Calculated properties

r2SCAN gives the (101) surface of NaMgSCl (Pnma) a γ_surf of 0.30 J m⁻².